DFT results

At the r²SCAN with HSE06 band edges level, interstitial P in alpha-Si3N4 (space group P31c) (in the growth that favours it most, with chemical potentials relative to the elements of 0 eV for P) (remark: a lower state may be missing; an unsure finite-size correction; not checked against measurements) shows a formation energy at the VBM for charge state +3 of 0.14 eV, a formation energy at the VBM for charge state -4 of 25.42 eV and a formation energy at the VBM for charge state -5 of 31.73 eV. At the HSE06 on r²SCAN+rVV10 geometries level, yttrium-doped Hf0.5Zr0.5O2 in the polar Pca2_1 phase, Y on 6.25% of cation sites with compensating V_O on 1.56% of O sites ((001) thin film, in-plane biaxial strain -3%, one Hf15Zr15Y2O63 quasirandom supercell, homogeneous ferroelectric switching with the path passing through the tetragonal polymorph) (remark: not checked against measurements) shows a barrier height for polarization switching of 43.8 meV per formula unit. According to rev-vdW-DF2, N–Si bond cleavage in adsorbed SiN, leaving N* and Si*, on θ-CuAl2(001) with Al termination (remark: this method missed its lab check; the saddle has no imaginary mode on a rigid slab) has a barrier height from the adsorbed reactant to the transition state of 0.42 eV. At the transition-state theory on HSE06-D3(BJ)//r²SCAN+rVV10 level, the reaction [C4H10O3P]* + Ru(tmm)(CO)3 → [C4H10O3P]Ru(tmm)(CO)2* + CO (Ru(tmm)(CO)3 = tricarbonyl(trimethylenemethane)ruthenium) at a full inhibitor layer of butylphosphonic acid (bound by BuPO3H2 + OH* → PC4H10O3* + H2O; 3.4 per nm²), less one molecule per cell, on non-crystalline TiO2 with 4.1 surface OH groups per square nanometer (10 Pa gas pressure, 1.46 nm² cell) (remark: not checked against measurements; a lower path may exist; a spectator ligand has slipped on or left its metal; from a constrained structure, not a true saddle; one patch of a glass that a learned potential made; the constraint may raise the top; the reference layer relaxed to a lower form; the true top may be higher; with estimated vibrations) shows a log10(r_net / s⁻¹) per site at 150 °C, competing reactions neglected of -18.2, a log10(r_net / s⁻¹) per site at 250 °C, competing reactions neglected of -14.9 and a log10(r_net / s⁻¹) per site at 350 °C, competing reactions neglected of -12.6. At the DFT-r2SCAN level, a Ga atom (neighbours O at 1.84, 1.95, 1.97, 1.98 and 2.02 Å; nearest metal Ga at 2.82 Å; 2.48 Å from the defect) at an O vacancy (charge +2; the missing O was bonded to 1 In and 3 Ga; nearest metals In at 2.0 Å, Ga at 2.3 Å, Ga at 2.5 Å, Ga at 2.6 Å and Ga at 2.9 Å) in amorphous In-Ga oxide (In:Ga = 1:1) (remark: such values missed their lab check; a learned potential made the glass) shows a nuclear quadrupole coupling constant C_Q of ⁷¹Ga of 25.4 MHz and a quadrupolar asymmetry of 0.68. According to r²SCAN ΔSCF, a random atom in amorphous Ga-Zn oxide (Ga:Zn = 5:1) (defect-free) (remark: not checked against measurements; a learned potential made the glass) has a Zn 2p BE shift vs. the defect-free film's Zn mean (highest of 4 sites) of -0.14 eV and a dispersion (1 s.d.) of zinc 2p core-level shifts among 4 sites of 0.18 eV. At the transition-state theory on HSE06-D3(BJ)//r²SCAN+rVV10 level, tricarbonyl(1,3-cyclohexadiene)ruthenium adsorbed on non-crystalline HfO2 with 6.7 surface OH groups per square nanometer (supercell area of 1.19 nm²) (remark: not checked against measurements; one patch of a glass that a learned potential made) shows an Arrhenius desorption activation energy of the intact molecule at 250 °C of 1.15 eV, a log10(k_des/s⁻¹) for molecular desorption at 150 °C of 4.2, a log10(k_des/s⁻¹) for molecular desorption at 250 °C of 6.9, a log10(k_des/s⁻¹) for molecular desorption at 350 °C of 8.6 and a log10(k_des/s⁻¹) for molecular desorption at 450 °C of 9.9. According to DFT (LDA), tetragonal (P42/nmc) Hf0.5Zr0.5O2 with Gd on 12.5% of the cation sites, Ti on 6.25% of the cation sites and compensating vacancies on 3.12% of the O sites (stress-free, one quasi-random Hf13Zr13Gd4Ti2O62 cell) (remark: the same calculation in r2SCAN+rVV10 missed its lab check; the tetragonal cell is distorted, and is tetragonal only on average) has a mean static dielectric constant at fixed strain of 42.2, a smallest principal component of the clamped static dielectric tensor of 23.2, a middle eigenvalue of the static dielectric tensor at fixed strain of 36.0 and a largest eigenvalue of the static dielectric tensor at fixed strain of 67.2. At the RPBE//rev-vdW-DF2 level, N2 adsorbed on Ni-terminated δ-Ni2Si(100) (axes b < a < c) (remark: the same calculation in rev-vdW-DF2 missed its lab check on binding energies) shows a G_ads (harmonic), 10 Pa, 200 °C of 0.52 eV, a G_ads (harmonic), 10 Pa, 300 °C of 0.74 eV and a G_ads (harmonic), 10 Pa, 400 °C of 0.95 eV. At the transition-state theory on r²SCAN+rVV10 level, the reaction SiH2* → Si* + H2(g) (elimination from an adsorbed fragment; the group's H leaves with one of its own H atoms) bridging neighbouring atoms of two dimers in one row (Si and Si) on otherwise H-covered Si(001) with a (2×1) reconstruction (surface supercell of 2.36 nm²) (remark: not checked against measurements) shows a log10 k (k in s⁻¹) at 400 °C of -0.5, a log10 k (k in s⁻¹) at 600 °C of 2.7, a log10 k (k in s⁻¹) at 800 °C of 4.8 and a log10 k (k in s⁻¹) at 1000 °C of 6.2. At the RPBE//PBE0-D3(BJ) level, the gas-phase reaction SiI3OCH(CH3)2 → CH3CHCH2 + SiI3OH (remark: the same calculation in ωB97M-V missed its lab check on main-group barriers) shows a ΔH‡(298 K), single step of 178.5 kJ mol⁻¹. According to HSE06 ΔSCF on r²SCAN+rVV10 geometries, a Si atom (in a molecule with no bond to the surface; bonded to O and 3 C) of intact adsorbed SiMe3(OMe) on α-cristobalite SiO2(101) with 4.9 single silanols per nm² (coverage 0.61 per nm²) (remark: not checked against measurements) has a core-level Si 2p3/2 binding-energy shift (relative to Si bonded to O and 3 C in gaseous SiMe3(OMe)) of 0.17 eV.